When RhCu7 (space group Fm-3m) (+2% biaxial strain in the (001) plane, other dimensions held) is calculated with DFT-r2SCAN, the average nearest-neighbour interatomic distance is 2.583 angstrom, the minimum first-shell distance around Rh is 2.583 angstrom and the d_max from Rh to its first coordination shell is 2.608 angstrom.
We ran DFT-PBEsol on intermetallic FeGa3 (space group P4_2/mnm) (+6.75% shear strain between [100] and [001]) and found that its direction-averaged hole mass mh (harmonic mean) is 0.843 m0, its E(ε) − E(0) is 19.89 meV/atom and its shear stress τ is 6.022 GPa.
When magnesium cadmium sulfide (MgCd6S7) (space group R3m) is calculated with DFT-r2SCAN, the ΔEf is -0.9 eV per atom.
We ran DFT-HSE06 on LuTaN2O (space group P4mm) (at 10 GPa) and found that its mean atomic volume is 13 Å³ per atom.
When intermetallic CoAg (space group R-3m) (no spin) is calculated with DFT-PBEsol, the near-Fermi-level density of states (DOS, window half-width ≈ 0.4 eV) is 2.039 states/eV per atom and the energy difference ΔE relative to the calculation started from ferromagnetic (FM) order is 303.2 meV per Co atom.
We ran WC on vanadium manganese cobalt germanide (VMnCoGe) (space group P4mm) and found that its near-Fermi-level density of states (DOS, window half-width ≈ 0.2 eV) is 0.814 states/eV per atom and its average vF is 2.089 10⁵ m/s.
When intermetallic Fe2CoPdNi4 (space group P4/mmm) is calculated with HSE03, the computed band-gap energy is 0.0 eV.
We ran SG4 on GaAl4Sb2As3 (space group I-4m2) and found that its isotropic aggregate VS is 2.805 km/s and its Debye temperature from elastic wave velocities is 318.0 K.
We ran DFT-r2SCAN on intermetallic NiCu6Zn (space group P4/mmm) (-0.75% biaxial strain in the (001) plane) and found that its strain perpendicular to the (001) plane is 1.101 %.
We ran PET-OMAD-S (machine-learned potential) on copper silver titanium telluride (Cu3AgTiTe4) (space group I222) (-1.6% biaxial strain in the (001) plane) and found that its E(ε) − E(0) is 2.655 meV/atom and its mean in-plane normal stress in the tension-positive convention is -1.121 GPa.
When intermetallic MoPtCo6 (space group P4/mmm) is calculated with LDA (VWN), the near-Fermi-level density of states (DOS, window half-width ≈ 0.2 eV) is 1.215 states/eV per atom, the DOS spin polarization near EF is -29.23 % and the maximum site-projected spin moment is 1.289 Bohr magnetons.
We ran rev-vdW-DF2 on strontium bismuth selenide (Sr3Bi2Se6) (space group R-3m) (-1.2% uniaxial strain along [1-100]) and found that its direction-averaged hole mass mh (harmonic mean) is 0.562 m0, its E(ε) − E(0) is 0.789 meV/atom and its σ (uniaxial, tension positive) is -0.677 GPa.
We ran DFT-r2SCAN on Sn5GeSe6 (space group C2/m) and found that its ΔEf is -0.4 eV per atom.
When MnFePtNi (space group Pmmm) is calculated with DFT-PBEsol (remark: doubtful), the net spin moment is 1.5 μB/atom.
When SrBiFeTiO6 (space group R3) is calculated with LDA+U (remark: not the ground state), the maximum site-projected spin moment is 4.085 Bohr magnetons.
We ran LMBJ on lithium gallium manganese oxide (LiGaMn2O6) (space group R3) (spins ferromagnetic) and found that its net spin moment is 0.6 μB/atom.